tetragonal AgPtSc (space group I4mm) | SCAN | formation energy from the elements -0.84 eV per atom
tetragonal Sn$_4$CdSeTe$_4$ (space group I4mm) | HISS | V/N 30.3 A^3/atom
orthorhombic TiO$_2$ (space group Pna2$_1$), uniaxial [010] strain of +2%, laterally clamped | r2SCAN | lowest optical phonon frequency at Γ (imaginary shown as negative) 55.30 cm⁻¹ | average ε$_∞$ 3.000 | static refractive index n(0) averaged over directions 1.732; vs experimental value: unstrained TiO2 (phase not stated): refractive index 2.7 (at 632 nm, 298 K); unstrained TiO2 (rutile, P42/mnm): electronic permittivity 7.37 (weighted mean over directions)
tetragonal ZnCoPtZr (space group I$\bar{4}$m2) | HSEsol | average DOS within approximately ±0.2 eV of the Fermi level 0.276 states/eV per atom | spin polarization P close to the Fermi level 88.16 % | largest single-site spin moment (m$_{max}$) 1.669 Bohr magnetons
hexagonal NiRu$_2$Mo (space group P$\bar{6}$m2) | HSE06 | V/N 13.2 A^3/atom
rhombohedral Nb$_4$Ti (space group R$\bar{3}$m) | PBEsol | density 8.051 g cm⁻³ | mean nearest-neighbor separation 2.750 Å | a-axis lattice constant 4.648 Å | length of lattice vector c 13.88 Å | mean distance d$_{avg}$ of the 8 nearest atoms from the Nb site 2.819 Å
hexagonal GaInO$_3$ | vdW-DF3-opt2 | computed E$_g$ 1.40 eV; vs experimental value: GaInO3 (β-Ga2O3 type, C2/m): band gap 3.3 eV (approximate)
monoclinic SnMgN$_2$ (space group Cm), with the lattice vectors of MgGeN$_2$ | r2SCAN | mean nearest-neighbor separation 1.949 Å | mean distance d$_{avg}$ of the 4 nearest atoms from the Sn site 1.993 Å
chalcopyrite AgAlS2 (space group I-42d) | PBEsol | formation energy from the elements -0.76 eV per atom
cubic PdRuSc$_2$ (space group Fm$\bar{3}$m) | vdW-DF | average DOS within approximately ±0.2 eV of the Fermi level 0.397 states/eV per atom | Fermi velocity averaged over the Fermi surface 4.686 10⁵ m/s
rhombohedral Ga$_4$In$_3$P$_6$As (space group R3m), +3% (0001) biaxial strain | r2SCAN+D3(BJ) | computed E$_g$ 0.80 eV
orthorhombic Pt$_3$PdFe$_4$ (space group C222) | r2SCAN | formation energy from the elements -0.24 eV per atom
trigonal YSc$_5$O$_9$ (space group P3m1) | r2SCAN | density 4.438 g cm⁻³ | mean nearest-neighbor separation 2.129 Å | a-axis lattice constant 3.421 Å | length of lattice vector c 16.90 Å | mean radius of the first coordination shell around the scandium site 2.198 Å
monoclinic AlGaInN$_3$ (space group Cm) | r2SCAN | mean distance d$_{avg}$ of the 4 nearest atoms from the N site 2.005 Å
tetragonal ordered Mg$_{0.25}$Cd$_{0.25}$Zn$_{0.5}$S (space group I$\bar{4}$2m), uniaxial strain ∥ [110]: +0.75% | PBEsol (remark: without LO-TO splitting) | highest optical phonon frequency at Γ 367 cm⁻¹
tetragonal MgAg₂SiTe₄ (space group #82) | HISS (remark: doubtful) | CBM effective mass 0.17 m0